{"formula": "α-cristobalite SiO2(101) with 4.9 single silanols per nm²", "case": "C atom (in C9H24HfN3O3; bonded to 3 H and N; one of 3 alike) of the adsorbed product of the step O-Hf(NEtMe)3* + O3 → O-Hf(NEtMe)2(NMeCHMe-OOOH)* (earlier: Hf(NEtMe)4 binds at O-H and loses NEtMe as HNEtMe), coverage 0.61 per nm²", "xc": "HSE06 ΔSCF on r2SCAN+rVV10 geometries", "remark": "not checked against measurements; the product may have lower forms", "C 1s CLS (reference: C bound to 3 H and 1 N in gas-phase TEMAHf) [eV]": 0.05}